GGA-PBEsol gives TaMn2 [P63/mmc] (-2% biaxial strain in the (10-10) plane) (remark: doubtful) a largest spin moment on one atom of 0.000 μB. PBEsol+U predicts that Ba2TiRuO6 [Amm2] (biaxially strained by +1.5% in the (001) plane) (remark: doubtful) has a volume of 12.9 Å³ per atom. GGA-PBEsol predicts that shandite-type Ni3Pb2Se2 (under biaxial strain of +1.5% in the (10-10) plane, other dimensions fixed) has a density of states within about 0.2 eV of the Fermi level of 0.545 states/eV per atom, an energy relative to the unstrained cell of 3.568 meV/atom and a mean in-plane stress, positive in tension of 2.148 GPa. RPBE predicts that RuFeNiSi6 [Imm2] has a volume of 14.0 Å³ per atom. vdW-DF-C09 gives a sheet of HfSnS2Se2 (+0.8% biaxial strain in its plane) a density of states within about 0.2 eV of the Fermi level of 0.165 states/eV per atom, an energy relative to the unstrained cell of 1.317 meV/atom and a mean in-plane stress, positive in tension of 0.646 N/m. CHGNet 0.3.0 (machine-learned potential) predicts that ordered Cd0.5Zn0.5Te [P3m1] has a volume of 32.7 Å³ per atom. CHGNet 0.3.0 (machine-learned potential) predicts that CdMnTe2 [Cmmm] (biaxially strained by +2% in the (100) plane) has an energy relative to the unstrained cell of 4.002 meV/atom and a mean in-plane stress, positive in tension of 1.151 GPa. DFT-LDA gives InGaO3 [R-3] a hole mass (harmonic mean over directions) of 1.666 m_e. GGA-PBEsol predicts that In3Ga3NAs5 [Pm] (uniaxial strain ε = +1.6% along [001]) has a volume of 23.2 Å³ per atom. PET-OMat-S (machine-learned potential) gives Zn2AsI [P3m1] (remark: without LO-TO splitting) a top optical phonon of 170 cm⁻¹. HSE gives a nanosheet of PbSnO2 (+0.75% uniaxial strain along the shortest lattice vector) a computed smallest direct gap of 3.427 eV. HSE03 predicts that Nb2S5 [C2/m] has a computed band gap of 0.00 eV.